| Formula | System | Method | Remark | Thermochemical threshold energy at 0 K [eV] |
|---|---|---|---|---|
| gas-phase dissociative electron attachment e⁻ + SeEtCl → SeCl + C2H5⁻ | - | PBE0-D3(BJ)//ωB97X-D3(BJ) | not checked against measurements | 2.93 |
| the gas-phase dissociative electron attachment e⁻ + CuCl(NCMe) → Cu(NCMe) + Cl⁻ | NCMe: acetonitrile | B2GP-PLYP-D3(BJ)//ωB97X-D3(BJ) | not checked against measurements | 1.63 |
| dissociative ionization of gas-phase MoOCl by electron impact to give MoCl⁺ + O + 2e⁻ | - | ωB97M-V//ωB97X-D3(BJ) | not checked against measurements; unsure, as CCSD(T) disagrees | 14.05 |
| the gas-phase dissociative ionization e⁻ + BCl3(NH3) → BCl2(NH3) + Cl⁺ + 2 e⁻ | - | r²SCAN-D4//ωB97X-D3(BJ) | not checked against measurements | 17.83 |
| gas-phase ion-pair formation e⁻ + AlCl3(py) → AlCl2(py)⁺ + Cl⁻ + e⁻ | py: pyridine | PBE0-D3(BJ)//ωB97X-D3(BJ) | not checked against measurements | 7.27 |
| reaction GeBrI(g) + e⁻ → GeBr⁺(g) + I⁻(g) + e⁻ | - | r²SCAN-D4//ωB97X-D3(BJ) | not checked against measurements | 7.19 |
| gas-phase dissociative ionization e⁻ + MoO(OMe)2 → Mo(OMe)2 + O⁺ + 2 e⁻ | - | ωB97M-V//ωB97X-D3(BJ) | not checked against measurements; a ground state's spin is unsure | 20.44 |
| the gas-phase dissociative ionization e⁻ + As(tBu)Cl2 → As(tBu)Cl + Cl⁺ + 2 e⁻ | - | B2GP-PLYP-D3(BJ)//ωB97X-D3(BJ) | not checked against measurements | 16.20 |
| the gas-phase dissociative ionization e⁻ + BHCl2 → BHCl⁺ + Cl + 2 e⁻ | - | CCSD(T)//ωB97X-D3(BJ) | not checked against measurements | 12.72 |
| gas-phase dissociative electron attachment e⁻ + Cu(acac)(PF3) → Cu(PF3)⁻ + acac | acac: acetylacetonato | B2GP-PLYP-D3(BJ)//ωB97X-D3(BJ) | not checked against measurements | 3.47 |
| dissociative attachment of an electron to an isolated Rh(PF<sub>3</sub>) molecule yielding PF<sub>3</sub>⁻ and atomic Rh | - | B2GP-PLYP-D3(BJ)//ωB97X-D3(BJ) | not checked against measurements; a ground state's spin is unsure; an atom's spin-orbit lowering may be too small | 2.72 |
| gas-phase dissociative ionization e⁻ + GeH2(SMe2) → GeH(SMe2) + H⁺ + 2 e⁻ | - | r²SCAN-D4//ωB97X-D3(BJ) | not checked against measurements | 16.49 |
| gas-phase electron-impact dissociative ionization RhBr + e⁻ → Rh⁺ + Br + 2e⁻ | - | PBE0-D3(BJ)//ωB97X-D3(BJ) | not checked against measurements; includes a large, rough spin-orbit shift; an atom's spin-orbit lowering may be too small | 10.62 |
| reaction CuCl(C<sub>2</sub>H<sub>4</sub>)(g) + e⁻ → CuCl⁻(g) + C<sub>2</sub>H<sub>4</sub>(g) | - | ωB97M-V//ωB97X-D3(BJ) | not checked against measurements | 0.29 |
| gas-phase ion-pair formation e⁻ + GeCl3(SMe) → GeCl3⁻ + SMe⁺ + e⁻ | - | ωB97M-V//ωB97X-D3(BJ) | not checked against measurements | 8.34 |
| the gas-phase dissociative electron attachment e⁻ + SiHF2I → SiHF2 + I⁻ | - | CCSD(T)//ωB97X-D3(BJ) | not checked against measurements | 0.38 |